First-principles data

## pristine Cu(111), RuO4 adsorbed on a full inhibitor layer of iodoethane (bound by EtI → C2H5* + I*; 2.7 per nm²), less one molecule per cell,, surface cell area 1.48 nm²
r²SCAN+rVV10 results
d$_{min}$(O_molecule–Cu_surface): 1.95 Å
z(Ru, precursor) − z(top heavy atom, undisturbed layer): -0.3 Å
sum of the Bader net atomic charges over the adsorbed molecule: -2.02 e